Simulation summary

Zn3Mn3O8 (space group C2/m) by GW (G0W0 from HSE06) → calculated band gap 2.07 eV